Calculated properties

Calculations on the (In_Hf–Nb_Hf) defect complex in baddeleyite-type hafnium(IV) oxide (charge +1, spin 1/2, about C1 symmetry, nucleus: Nb with 7 O at 1.88 to 2.26 Å, part of the defect, 3.75 Å from the atom with the most spin) with hybrid DFT (HSE06) (remark: transition-metal guests' couplings missed their lab check) yield a principal component of A(⁹³Nb) with the smallest absolute value of -0.14 MHz, a ⁹³Nb HFC principal value (middle in magnitude) of -0.70 MHz, a principal component of A(⁹³Nb) with the largest absolute value of -0.80 MHz and an A_iso,core(⁹³Nb) of 0.06 MHz. Calculations on the point defect Si_i in stibnite diantimony trisulfide [Pnma] (with the pure elements as reservoirs) with rev-vdW-DF2 with HSE06 band edges (remark: a lower state may be missing; not checked against measurements) yield a formation energy with the Fermi level at midgap of -0.16 eV and an equilibrium charge state for a mid-gap Fermi level of 2 e. Calculations on the point defect Sc_Ti in anatase titanium(IV) oxide [I41/amd] (net spin 1 μB at charge 0 and 0 μB at charge -1) with HISS (remark: the same atoms are lower as another defect; the host itself traps this carrier about as well; this method missed its lab check) yield a charge-state transition level (0/1−) referenced to the VBM of 1.37 eV and a charge-state transition level (0/1−) under the CBM of 3.09 eV. Calculations on HCHO* dissociation to HCO* + H* on C2H5/Ru(0001) with 5.9 C2H5 species/nm² (1.02 nm² cell) with harmonic transition-state theory on RPBE//rev-vdW-DF2 (remark: the reactant is unbound in this method, so this means little) yield a log10 of the forward rate coefficient in s⁻¹ at 200 °C of 11.5, a log10 of the forward rate coefficient in s⁻¹ at 300 °C of 11.9 and a log10 of the forward rate coefficient in s⁻¹ at 400 °C of 12.1. With DFT (r2SCAN), we obtain for an O atom (bonded to 3 Ga; 3.35 Å from the defect) at interstitial H (charge +1; as a hydroxyl; nearest metals Ga at 2.4 Å, Zn at 2.5 Å, Ga at 3.0 Å, Ga at 3.1 Å and Ga at 3.2 Å) in amorphous Ga-Zn oxide (Ga:Zn = 5:1) (remark: not checked against measurements; a learned potential made the glass; without the cell's charged background, about 0.2 eV higher per unit of positive charge; with the core hole its sign may differ) an initial-state O 1s core-level shift (CLS) from the mean O binding energy in the defect-free film of 0.09 eV and an initial-state contribution to the O 1s binding energy shift, referenced to the same atom with no defect present of 0.41 eV. Calculations on a C atom (in C6H18AlN3; bonded to 3 H and N; C-N 1.49 Å; one of 2 alike) of reacted Al(NMe2)3 (inserted into a surface Ge-Si bond) on Si0.5Ge0.5(100)-(2×1), with one H on each dimer atom (coverage 0.82 per nm²) with r²SCAN ΔSCF on r²SCAN+rVV10 geometries (remark: its lab check passed, but had no case like this; one random arrangement of the alloy; other products may be lower) yield a C 1s BE (vs. E_vac of the adsorbate-free surface, one-point calibration to experiment) of 290.62 eV. Calculations on oxygen vacancy with 2 incorporated hydrogen atoms near the interface of monoclinic HfO2(001) on amorphous SiO2 (0.7 Å into the monoclinic HfO2 from interface 1) with hybrid DFT (HSE06) (remark: one site in one model) yield a net spin magnetic moment in charge state +2 of 0.00 μ_B. With r²SCAN on PBEsol geometries, we obtain for Ta on Nb's site at the 1/2⟨111⟩ 71° mixed dislocation in Nb [Im-3m] (Burgers vector 1/2⟨111⟩, line along ⟨111⟩, glide plane (110), one defect per 8.5 Å of line) (remark: this method missed its lab check in other metals; only the best place tried, as it's hardly bound or is repelled) a segregation energy to the dislocation, sign chosen so that positive means attraction of -0.01 eV. Calculations on the gas-phase protolysis Si(CH3)2(OH)2 + H2O → Si(CH3)(OH)3 + CH4 with r²SCAN-D4//ωB97X-D3(BJ) (remark: the same calculation in ωB97M-V missed its lab check on activation energies) yield an enthalpy of activation at 298 K (singlet pathway, from separated reactants) of 145.8 kJ mol⁻¹. With hybrid DFT (HSE06), we obtain for S on O's site next to a vacancy of O in α-quartz SiO2 [P3221] (charge +1, spin 1/2, about C1 symmetry, nucleus: Si with 3 O at 1.61 to 1.62 Å and 1 S at 2.10 Å, 3.45 Å from the atom with the most spin) (remark: this charge is never the stable one) a local spin population from Voronoi analysis of 0.018 electrons, a net s-electron spin within the atom's projector augmented-wave sphere of 0.003 electrons, an atomic p spin population ρ_p (PAW sphere) of 0.005 electrons and an atomic d spin population ρ_d (PAW sphere) of 0.002 electrons. Calculations on a free-standing (110) slab, 2.94 nm thick, of tetragonal MoSi2 (moly disilicide) [I4/mmm] (13 atomic layers, with 5.6 N atoms/nm² adsorbed in an ordered layer on the top face, 300 K, current along [1-1-1]) with DFT (r2SCAN) (remark: not checked against measurements) yield a width-normalized ballistic conductance at ΔE_F = -0.2 eV of 5.20 G₀/nm, a width-normalized ballistic conductance at ΔE_F = -0.1 eV of 5.32 G₀/nm, a width-normalized ballistic conductance at ΔE_F = +0.1 eV of 7.74 G₀/nm and a width-normalized ballistic conductance at ΔE_F = +0.2 eV of 7.74 G₀/nm. Calculations on the gas-phase oxidative addition CuCl + GeH4 → CuH(GeH3)Cl with r²SCAN-D4//ωB97X-D3(BJ) (remark: the same calculation in ωB97M-V missed its lab check on activation energies) yield a TS enthalpy relative to isolated reactants (triplet surface, T = 298 K) of 180.4 kJ mol⁻¹. With DFT (r2SCAN), we obtain for an O atom (neighbours Ga at 1.90 Å (which has 4 O), Ga at 1.93 Å (4 O), Zn at 2.04 Å (4 O), In at 2.33 Å (5 O); 3.16 Å from the defect) at an O vacancy (charge 0; the missing O was bonded to 2 In and 2 Zn; nearest metals In at 1.5 Å, Zn at 1.8 Å, Zn at 2.2 Å, Ga at 3.0 Å and In at 3.1 Å) in amorphous 1:1:4 indium-gallium-zinc oxide (remark: not checked against measurements; a learned potential made the glass; with the core hole its sign may differ) an initial-state O 1s core-level shift (CLS) from the mean O binding energy in the defect-free film of 0.68 eV and an initial-state contribution to the O 1s binding energy shift, referenced to the same atom with no defect present of 0.80 eV. With PBEsol on r²SCAN+rVV10 geometries, we obtain for a RuAl(110)/Pca2_1-Hf0.5Zr0.5O2(001)/RuAl(110) heterostructure under short-circuit boundary conditions (8 cation planes thick, ordered alloy, CsCl-type RuAl strained to fit the film, abrupt single-domain model, polarization counted from cubic fluorite, with 1/2 F added for each outermost cation at its top interface, polarized away from the top interface) (remark: the same calculation in HSE06 missed its lab check) an electron injection barrier at the electrode from which the polarization points away of 1.32 eV, an E_C − E_F at the interface that the polarisation points towards of 1.48 eV, a φ_Bp at the interface where P points from the electrode into the film of 2.72 eV and a Schottky barrier for holes Φ_Bp (P toward the contact) of 2.57 eV. With PBEsol on rescaled r²SCAN geometries, we obtain for a free-standing (001) slab, 0.89 nm thick, of orthorhombic Cu3Al [Pmmn] (with the a axis shorter than b, 8 atomic layers, both faces Al/Cu-terminated and cut 0.77 Å above the next Cu layer, 300 K, current along [010]) (remark: not checked against measurements) a width-normalized ballistic conductance at ΔE_F = -0.2 eV of 10.7 G₀/nm, a width-normalized ballistic conductance at ΔE_F = -0.1 eV of 9.85 G₀/nm, a width-normalized ballistic conductance at ΔE_F = +0.1 eV of 10.0 G₀/nm and a width-normalized ballistic conductance at ΔE_F = +0.2 eV of 10.8 G₀/nm. Calculations on the oxidative reaction between the ClO⁻ ion and the Si–H bond of Si(SiH3)2(OH)–H (a molecular model of silicon) in aqueous medium (3 further explicit waters, etchant at 1 mol/L, multistep oxidation) with ωB97M-V/SMD//B3LYP-D4 (remark: this method missed its lab check) yield a G(reactant complex) − G(separated reactants) at 25 °C of 17.6 kJ mol⁻¹, a ΔG_TS1 relative to the sum of the isolated reactants (Si–O bond making, T = 25 °C) of 28.6 kJ mol⁻¹, a relative Gibbs energy of the intermediate adduct (25 °C, separated reactants taken as zero) of 23.4 kJ mol⁻¹, a Gibbs energy of the second transition state relative to the separated reactants, H–O forms, Si–H breaks and O–Cl breaks, 25 °C of 70.9 kJ mol⁻¹ and a relative Gibbs energy of the post-reaction complex (25 °C, separated reactants as zero) of -404.0 kJ mol⁻¹. With HISS + transition-state theory with r²SCAN prefactors, we obtain for interstitial H in amorphous In-W oxide (In:W = 5:1) (165-atom sample no. 4) (remark: a learned potential made the glass; the activation energy is too high, to judge by measurements on In-Ga-Zn oxides) a log10 of the effective defect diffusivity in cm²/s at 100 °C, Fermi level at the conduction band minimum, including trapping at charge -1 of -21.5, a log10 of the effective defect diffusivity in cm²/s at 200 °C, Fermi level at the conduction band minimum, including trapping at charge -1 of -17.2, a log10 of the effective defect diffusivity in cm²/s at 300 °C, Fermi level at the conduction band minimum, including trapping at charge -1 of -14.4 and a log10 of the effective defect diffusivity in cm²/s at 400 °C, Fermi level at the conduction band minimum, including trapping at charge -1 of -12.5. Calculations on an O atom (bonded to 1 In and 2 Ga; 3.12 Å from the defect) at an O vacancy (charge 0; the missing O was bonded to 4 In; nearest metals In at 1.8 Å, In at 2.1 Å, In at 2.3 Å, In at 2.7 Å and Ga at 3.7 Å) in amorphous ternary oxide containing indium and gallium in a mole ratio of 2 to 1 with HSE06 on r²SCAN geometries (remark: such values missed their lab check; a learned potential made the glass) yield a ¹⁷O quadrupole coupling constant (C_Q) of 5.88 MHz. Calculations on Sr on La's site next to a vacancy of O in hexagonal La2O3 [P-3m1] (charge 0, spin 1/2, on the O site with 6 La at a mean 2.73 Å, about Cs symmetry) with hybrid DFT (HSE06) yield a combined contribution of all lanthanum atoms to the net spin magnetisation of 0.64 electrons, a combined contribution of all oxygen atoms to the net spin magnetisation of 0.25 electrons and a combined contribution of all strontium atoms to the net spin magnetisation of 0.11 electrons. Calculations on an As vacancy with added F near the interface of Al2O3 on cation-terminated In0.5Ga0.5As(001) (4.9 Å into the In0.5Ga0.5As from interface 1, the upper cation-terminated (001) face of In0.5Ga0.5As against Al2O3) with DFT (r2SCAN) (remark: one site in one model; includes a wider rearrangement of the stack; not checked against measurements) yield an E_bind of F (isolated-atom reference, positive = stable against loss of the atom), same charge +2 with and without the atom of 5.71 eV, an E_bind of F (isolated-atom reference, positive = stable against loss of the atom), same charge +1 with and without the atom of 4.59 eV, an E_bind of F (isolated-atom reference, positive = stable against loss of the atom), same charge 0 with and without the atom of 5.21 eV, a F binding energy E_b (free-atom reference, E_F at the In0.5Ga0.5As VBM, positive = bound) of 4.99 eV, a F binding energy relative to the gas-phase atom (positive when bound, E_F midway between the VBM and CBM of In0.5Ga0.5As) of 4.89 eV and an E_b vs. free F atom (E_F = E_c of In0.5Ga0.5As, > 0 if bound) of 4.86 eV. With r²SCAN+rVV10, we obtain for bilayer ZnI2 with CdI2-type layers stacked antiparallel in AbC AcB order (sites lettered from the bottom, anions in capitals) an interlayer separation measured between the facing planes of atoms of 3.583 angstrom and a layer-breathing mode (LBM) frequency for rigid layers of 23.3 cm^-1. Calculations on the reaction SiH3CH3* → CH3* + SiH3* on Ru/Si-terminated CsCl-type RuSi(110) precovered with 14.4 Si per nm² (0.97 nm² cell) with rev-vdW-DF2 yield a C–Si distance in the transition state, breaking bond of 2.25 angstrom, a magnitude of the TS imaginary frequency with the slab atoms held fixed of 297 cm^-1, a Bader charge on the adsorbate in the transition state (net) of -0.24 e and a zero-point energy correction to the forward activation energy of -0.05 eV. With DFT (r2SCAN), we obtain for the point defect Rh_C in orthorhombic Mo2C (molybdenum hemicarbide) [Pbcn] (remark: not checked against measurements) a solution energy of Rh relative to bulk Rh and diamond of 4.72 eV. With r²SCAN-D4//ωB97X-D3(BJ), we obtain for the gas-phase protolysis Mo((CH3)3CN)2(N(CH3)2)2 + H2O2 → Mo((CH3)3CN)2(N(CH3)2)(OOH) + HN(CH3)2 (remark: the same calculation in ωB97M-V missed its lab check on activation energies) an enthalpy of activation at 298 K (singlet pathway, from separated reactants) of -22.8 kJ mol⁻¹.